Sc₂MnNi₉ (space group P4/mmm) / r²SCAN / resistivity times mean free path along worst axis 20.3 ×10⁻¹⁶ Ω m² / spin polarisation of current 19 %
Sc2Zn3In3 (space group P-6m2) / r²SCAN / unscreened plasma energy of free electrons 4.49 eV / least unscreened plasma energy over polarisations 4.24 eV / lowest plasmon 12.76 eV / plasmonic quality −ε1/ε2 at 633 nm 0.25 / sunlight absorbed by an opaque piece 38 % / daylight through a 10 nm film 22 %
Y₂ScHfP₄ (space group P2/m) / r²SCAN / mean Bader charge (Y) 1.80 e / mean Bader charge (Sc) 1.70 e / mean Bader charge (Hf) 1.93 e / mean Bader charge (P) -1.81 e
Sc₂MgIn (space group Pmmm) / r²SCAN / nearest neighbours (Sc–In) 3.13 Å / nearest neighbours (Sc–Mg) 3.17 Å